With r²SCAN, we obtain for GaP(110) (21.1 Å slab) a surface energy per unit area of 0.9 J m⁻². In experiments on the (110) surface of GaP (F-43m), the surface energy is 0.94 J/m² ((110) face, fracture energy, fracture experiments). Calculations on Ca2N(11-20) (R-3m) (8.9 Å slab) with PET-OMAD-S (machine-learned potential) yield a surface energy per unit area of 0.7 J m⁻². With PET-OMAD-S (machine-learned potential), we obtain for HfZrAu4(100) (C2/m) (8.7 Å slab) a surface energy per unit area of 1.6 J m⁻². Calculations on the (11-20) surface of NaInF4 (R-3m) (7.8 Å film) with SevenNet-0 (machine-learned potential) yield a surface energy per unit area of 0.3 J m⁻². Calculations on ScBC(11-20) (P63/mmc) (4.4 Å slab) with PET-OMat-S (machine-learned potential) yield a surface energy per unit area of 2.0 J m⁻². Calculations on TiTaSi4(110) (F222) (4.1 Å slab) with LDA yield a surface energy per unit area of 2.3 J m⁻². With MACE-MPA-0 (machine-learned potential), we obtain for the (010) surface of RbAlO2 (Pna21) (11.9 Å film) a surface energy per unit area of 1.1 J m⁻². With PBEsol, we obtain for Li2F(11-20) (P-3m1) (7.2 Å slab) a surface energy per unit area of 0.6 J m⁻². With PBEsol, we obtain for TiBrCl(100) (P4/nmm) (11.5 Å slab) (remark: doubtful: it includes the strain energy of another functional's geometry) a surface energy per unit area of 0.3 J m⁻². With PBEsol, we obtain for InGaAsSb(11-20) (P3m1) (4.3 Å slab) a surface energy per unit area of 0.4 J m⁻². Calculations on the (001) surface of CrB-type ScSi (Cmcm) (12.7 Å film) with optB88-vdW (remark: doubtful: it includes the strain energy of another functional's geometry) yield a surface energy per unit area of 1.5 J m⁻². With r²SCAN, we obtain for Y2Sc3N5(010) (Immm) (9.3 Å slab) (remark: doubtful: it includes the strain energy of another functional's geometry) a surface energy per unit area of 1.1 J m⁻². Calculations on tetragonal Pt2Si(100) (7.9 Å slab) with PBEsol yield a surface energy per unit area of 1.9 J m⁻². With MS2, we obtain for rock-salt TaC(001) (Fm-3m) (11.2 Å slab) (remark: doubtful: it includes the strain energy of another functional's geometry) a surface energy per unit area of 1.8 J m⁻². Measurements on TaC (phase not stated) find a mean surface energy of 1.29 J/m² (1373 K). Calculations on Pb2STe(11-20) (R-3m) (8.7 Å slab) with PBEsol yield a surface energy per unit area of 0.3 J m⁻². Calculations on 4H hexagonal Ag(10-10) (5.1 Å slab) with CHGNet 0.3.0 (machine-learned potential) yield a surface energy per unit area of 0.5 J m⁻². In the lab, Ag (Fm-3m) shows a mean surface energy of 1.14 J/m² (crystal-vapor).